Pt2Rh5 (I4/mmm) by r2SCAN meta-GGA => magnetic moment 0.00 μB per atom